{"formula": "Sn₄AuPt₂", "case": "(0001)-oriented film, thickness t ≈ 9 Å (ordered-cell indices)", "xc": "HSE06", "vacuum work function [eV]": 3.9}
{"formula": "AlIrTiMg (110) surface", "sg": "F4̄3m", "case": "film thickness 4.4 Å", "xc": "PBEsol", "vacuum work function [eV]": 4.1}
{"formula": "Mo₂Zr₂C₃ (112̄0) surface", "sg": "R3m", "case": "film thickness 7.9 Å", "xc": "r²SCAN+SOC", "vacuum work function [eV]": 3.3}
{"formula": "Pd₃Pt (112̄0) surface", "sg": "P6̄m2", "case": "film thickness 6.8 Å", "xc": "PBEsol", "vacuum work function [eV]": 4.9}
{"formula": "Ru₂YGe₂ (100) surface", "sg": "I4/mmm", "case": "film thickness 8.4 Å", "xc": "HSE06", "vacuum work function [eV]": 4.4}
{"formula": "Pd₃NbMg₂ (110) surface", "sg": "P4/mmm", "case": "film thickness 6.2 Å", "xc": "HSE06", "vacuum work function [eV]": 4.0}
{"formula": "AlRh₂Nb", "case": "(110)-oriented film, around 8 Å in thickness", "xc": "BEEF-vdW", "vacuum work function [eV]": 4.7}
{"formula": "MgNbZn2", "sg": "P4/mmm", "case": "(110) surface, 4.1 Å film", "xc": "HSE06", "vacuum work function [eV]": 3.5}